Computed values

Q: What does r2SCAN meta-GGA give for N(P)–Vac(P) in gallium phosphide (charge +1, atom: N with 4 Ga at 1.96 to 2.09 Å, part of the defect)?
A: The Bader charge of N (ground state) is -1.35 e.

Q: What does LAK on r²SCAN geometries give for a Zn atom (bonded to 4 O; 3.48 Å from the defect) at interstitial H (charge -1; as a hydroxyl; nearest metals In at 2.6 Å, Zn at 2.6 Å, In at 2.6 Å, In at 2.9 Å and Zn at 2.9 Å) in amorphous indium-zinc oxide (1:1 In:Zn) (remark: such values missed their lab check; a learned potential made the glass; metals trap two of the electrons, and in HSE06 such forms are almost never as stable as charge +1; includes a lasting rearrangement of the glass)?
A: The quadrupole coupling C_Q of ⁶⁷Zn is 21.1 MHz.

Q: What does r2SCAN meta-GGA give for an O dangling bond (backed by one Si) with Cl in place of the O near the interface of SiO2 on Si0.75Ge0.25(001) strained to Si (a-SiO₂ side of interface 1, d = 5.4 Å) (remark: one site in one model; shallow levels aren't counted)?
A: The stable charge across the gap of Si0.75Ge0.25 is 0.00 e.

Q: What does binary-encounter-Bethe (BEB) theory on G0W0 levels//ωB97X-D3(BJ) give for gaseous MoCl2(CO) (name: carbonyldichloromolybdenum) (remark: not checked against measurements; a ground state's spin is unsure)?
A: The electron-impact ionization rate coefficient (Maxwellian electrons, kT = 2 eV) is 5e-16 m³/s, the electron-impact ionization rate coefficient (Maxwellian electrons, kT = 3 eV) is 3.9e-15 m³/s, the electron-impact ionization rate coefficient (Maxwellian electrons, kT = 5 eV) is 2.4e-14 m³/s and the electron-impact ionization rate coefficient (Maxwellian electrons, kT = 10 eV) is 1.1e-13 m³/s.